First-principles data

When CrSi2-type TaGe₂(101̄0) (outermost layer Ta, subsurface 2 Ge and, on the other side, outermost layer 2 Ge, subsurface Ge) is calculated with DFT-r2SCAN, the mean surface energy is 1.66 J/m² and the mean tensile surface stress averaged over directions is 1.7 N/m. When ordered CdTe₀.₅S₀.₅(110) in I4̄2d, no. 122 (outermost layer Cd, subsurface TeS, from the bulk band edges) is calculated with r2SCAN+rVV10, the ionization energy is 5.78 eV.